First-principles data

With rSCAN, we obtain for B6AsP2Sb3 [P31m] a calculated bandgap energy of 0.43 eV.